The (111) surface of fluorite-type LuH2 (space group Fm-3m) (14.5 Å film) was studied in revPBE (remark: doubtful: it includes the strain energy of another functional's geometry), where its surface energy equals 0.74 J/m^2.
the (010) RhIr3 surface (space group C2/m, no. 12) (4.1 Å slab) was studied in r²SCAN (remark: doubtful: it includes the strain energy of another functional's geometry), where its surface energy equals 2.99 J/m^2.
Within GGA-PBEsol, the (11-20) Cd3MgTe4 surface (space group R3m, no. 160) (4.6 Å slab) is found to have a surface energy of 0.25 J/m^2.
Within revPBE, the (110) chalcopyrite silver gallium sulfide surface (6.0 Å slab) (remark: doubtful: it includes the strain energy of another functional's geometry) is found to have a surface energy of 0.25 J/m^2.
the (10-10) CdLi surface (space group R-3m, no. 166) (6.1 Å slab) was studied in GGA-PBEsol, where its surface energy equals 0.70 J/m^2.
The (110) surface of SnSiO4 (space group I41/amd) (11.6 Å film) was studied in GGA-PBE, where its surface energy equals 0.94 J/m^2.
Within rigid-ion Morse (force field), the (100) surface of BaCaZr2O6 (space group Imm2) (11.7 Å film) is found to have a surface energy of 1.86 J/m^2.
the (11-20) wurtzite gallium arsenide surface (space group P63mc, no. 186) (4.0 Å slab) was studied in PBE+D4 (remark: doubtful: it includes the strain energy of another functional's geometry), where its surface energy equals 0.69 J/m^2. When GaAs (zinc-blende, F-43m) is measured, the surface energy is 0.86 J/m² ((110) face).
Within GGA-PBE, the (110) Al2CuAg surface (space group P4mm, no. 99) (9.9 Å slab) (remark: doubtful: it includes the strain energy of another functional's geometry) is found to have a surface energy of 0.98 J/m^2.
the (001) rocksalt titanium carbide surface (space group Fm-3m, no. 225) (10.7 Å slab) was studied in GGA-PBEsol, where its surface energy equals 1.89 J/m^2. When TiC (Fm-3m) is measured, the mean surface energy is 1.19 J/m² (face).
the (001) rocksalt yttrium monosulfide surface (21.8 Å slab) was studied in GGA-PBEsol, where its surface energy equals 0.70 J/m^2.
Within LDA, the (11-20) In2AsSb surface (space group P3m1, no. 156) (8.9 Å slab) (remark: doubtful: it includes the strain energy of another functional's geometry) is found to have a surface energy of 0.48 J/m^2.
the (111) vacancy-ordered double perovskite cesium hafnium chloride surface (17.9 Å slab) was studied in PET-MAD-S 1.6 (machine-learned potential), where its surface energy equals 0.07 J/m^2.
Within MACE-MPA-0 (machine-learned potential), the (11-20) NiMgO2 surface (space group R-3m, no. 166) (7.5 Å slab) is found to have a surface energy of 1.95 J/m^2.
the (010) NiCoMn2P2 surface (space group P21/m, no. 11) (5.1 Å slab) was studied in GGA-PBEsol, where its surface energy equals 2.32 J/m^2.
Within PET-OMAD-S (machine-learned potential), the (11-20) surface of HfWCN (space group P3m1) (5.9 Å film) is found to have a surface energy of 2.86 J/m^2.
The (100) surface of Mg4PdZn (space group C2/m) (15.2 Å film) was studied in PET-OMat-S (machine-learned potential), where its surface energy equals 0.66 J/m^2.
the (110) AlNiCoRu surface (space group F-43m, no. 216) (6.1 Å slab) was studied in GGA-PBEsol, where its surface energy equals 2.40 J/m^2.
the (11-20) Al3Cu4 surface (space group R-3m, no. 166) (5.4 Å slab) was studied in GGA-PBEsol, where its surface energy equals 1.37 J/m^2.
Within GGA-PBE, the (010) surface of IrMoO5 (space group Amm2) (7.9 Å film) is found to have a surface energy of 0.54 J/m^2.
The (11-20) surface plane of MoAs (molybdenum monoarsenide) (space group P63/mmc, no. 194) (5.0 Å slab) was studied in GGA-PBEsol, where its surface energy equals 1.77 J/m^2.
The (001) surface plane of HfTiO4 (hafnium titanate) (space group P2/c, no. 13) (7.7 Å slab) was studied in PET-MAD-S 1.6 (machine-learned potential), where its surface energy equals 1.32 J/m^2.
The (10-10) surface of Hf2TiC3 (space group P-3m1) (5.6 Å film) was studied in GGA-PBE, where its surface energy equals 3.72 J/m^2.
the (100) GaInAs2 surface (space group Pmn21, no. 31) (6.2 Å slab) was studied in GGA-PBEsol, where its surface energy equals 0.62 J/m^2.
the (11-20) AuPd surface (space group R-3m, no. 166) (7.2 Å slab) was studied in GGA-PBE, where its surface energy equals 1.26 J/m^2.
the (10-10) α-sodium disulfide surface (11.0 Å slab) was studied in PET-OMAD-S (machine-learned potential), where its surface energy equals 0.47 J/m^2.
The (100) surface plane of FeCl2 (ferrous chloride) (space group P42/mnm, no. 136) (8.9 Å slab) was studied in LDA (remark: not the ground state), where its surface energy equals 0.33 J/m^2.
the (111) K2PtCl6-type WRb2Cl6 surface (5.7 Å slab) was studied in PET-OMAD-S (machine-learned potential), where its surface energy equals 0.08 J/m^2.
Within LDA, the (110) surface of Ta (space group Im-3m) (7.0 Å film) (remark: doubtful: it includes the strain energy of another functional's geometry) is found to have a surface energy of 2.70 J/m^2. In experiments on Ta (bcc, Im-3m), the mean surface energy is 2.8 J/m².
the (11-20) AlGa2N3 surface (space group P3m1, no. 156) (7.9 Å slab) was studied in GGA-PBEsol, where its surface energy equals 2.09 J/m^2.
Within MEAM (force field), the (100) CuNi3 surface (space group I4/mmm, no. 139) (5.3 Å slab) is found to have a surface energy of 1.74 J/m^2.
The (110) surface of Ag2Cu2Al (space group I4mm) (8.4 Å film) was studied in GGA-PBEsol, where its surface energy equals 1.27 J/m^2.